Simulation summary

According to PBEsol, trigonal ordered Ti0.5Zr0.5S2 [P3m1, No. 156] has a calculated VBM–CBM gap of 0.2 eV.